First-principles data

| formula | symmetry | case | functional | remark | result |
|---|---|---|---|---|---|
| corundum (aluminum oxide) | - | point defect Mg$_{i}$ | DD-RSH-CAM | a lower state may be missing; a further charge may be stable; this method missed its lab check | highest thermodynamically stable charge state 2 e; lowest stable defect charge state 0.00 e |
| zircon (ZrSiO$_{4}$) | - | point defect As$_{Si}$ | HSE06 | this method missed its lab check | highest thermodynamically stable charge state 1 e; lowest stable defect charge state -1 e |
| α-SnO | P4/nmm | Nb on Sn's site | DD-RSH-CAM | a charge may not be stable; this method missed its lab check | highest thermodynamically stable charge state 2 e |
| hafnium orthosilicate | I4$_{1}$/amd | point defect Ta$_{Hf}$ | HSE06 | this method missed its lab check | highest thermodynamically stable charge state 1 e; lowest stable defect charge state -1 e |
| bixbyite In2O3 | Ia-3 | B on In's site, on the 24d site with 6 O neighbours at a mean 2.19 Å | HSE06 | the carriers may be the host's own; a charge may not be stable; a further charge may be stable | highest thermodynamically stable charge state 4 e |
| Co_W point defect in suspended monolayer 2H-WSe$_{2}$ | - | - | HSE06 | a charge is only barely stable | q$_{max}$ (stable charge states) 1 e; lowest thermodynamically stable charge state -2 e |
| rhombohedral YOF | R-3m | Si on Y's site | r²SCAN with HSE06 band edges | a charge may not be stable; a further charge may be stable; this method missed its lab check | highest thermodynamically stable charge state 1 e; lowest stable defect charge state -1 e |
| polar orthorhombic zirconium dioxide | - | point defect Nb$_{Zr}$ | HSE06 | this method missed its lab check | highest thermodynamically stable charge state 1 e; lowest stable defect charge state -1 e |
| sphalerite zinc telluride | - | point defect F$_{Te}$ | r²SCAN+rVV10 with HSE06 band edges | this method missed its lab check | highest thermodynamically stable charge state 1 e; lowest stable defect charge state -1 e |
| GaAl$_{7}$N$_{8}$ | Cm | point defect Ru$_{i}$, an ordered alloy | r²SCAN with HSE06 band edges | a lower state may be missing | highest thermodynamically stable charge state 3 e; lowest stable defect charge state -2 e |
| zinc-blende InSb | F-43m | Te on Sb's site | r²SCAN+rVV10 with HSE06 band edges | this method missed its lab check | highest thermodynamically stable charge state 1 e; lowest stable defect charge state 0.00 e |
| 2H-WS2 | P63/mmc | interstitial Na | r²SCAN+rVV10 with HSE06 band edges | a lower state may be missing | highest thermodynamically stable charge state 1 e; lowest stable defect charge state 0.00 e |
| indium gallium zinc oxide | R3m | point defect Ag$_{In}$ | r²SCAN with HSE06 band edges | - | highest thermodynamically stable charge state 2 e |
| A-lanthana | - | point defect Sn$_{La}$ | DD-RSH-CAM | this method missed its lab check | highest thermodynamically stable charge state 1 e; lowest stable defect charge state -1 e |
| sinoite (disilicon dinitride oxide) | - | point defect Y$_{Si}$ | DD-RSH-CAM | this method missed its lab check | highest thermodynamically stable charge state 3 e; lowest stable defect charge state -1 e |
| ferroelectric LN | - | point defect Si$_{O}$ | HSE06 | a further charge may be stable | highest thermodynamically stable charge state 6 e |
| Br adatom on free-standing monolayer h-BN | - | - | dielectric-dependent range-separated hybrid r²SCAN | - | q$_{max}$ (stable charge states) 1 e; lowest thermodynamically stable charge state -1 e |
| monoclinic hafnia | P2$_{1}$/c | point defect Sc$_{Hf}$ | DD-RSH-CAM | this method missed its lab check | highest thermodynamically stable charge state 3 e; lowest stable defect charge state -1 e |
| BiSbTe$_{3}$ | P2/m | point defect Ta$_{Bi}$, an ordered alloy | DD-RSH-CAM | a further charge may be stable; this method missed its lab check | highest thermodynamically stable charge state 2 e; lowest stable defect charge state 0.00 e |
| zinc-blende gallium(III) arsenide | - | point defect Be$_{Ga}$ | r²SCAN with HSE06 band edges | this method missed its lab check | highest thermodynamically stable charge state 0.00 e; lowest stable defect charge state -1 e |
| zinc-blende ZnSe | F-43m | Sn on Zn's site | r²SCAN with HSE06 band edges | - | highest thermodynamically stable charge state 2 e; lowest stable defect charge state 0.00 e |
| tungsten(VI) oxide | P2$_{1}$/c | point defect C$_{i}$ | r²SCAN with HSE06 band edges | a lower state may be missing; a further charge may be stable | highest thermodynamically stable charge state 4 e; lowest stable defect charge state 3 e |
| carbon | Fd$\bar{3}$m | point defect Ca$_{C}$ | DD-RSH-CAM | - | highest thermodynamically stable charge state 2 e; lowest stable defect charge state -2 e |
| beta-Ga2O3 | C2/m | interstitial Ar | DD-RSH-CAM | the carriers may be the host's own; a lower state may be missing; the guest may have taken a host atom's site; this method missed its lab check | highest thermodynamically stable charge state 2 e |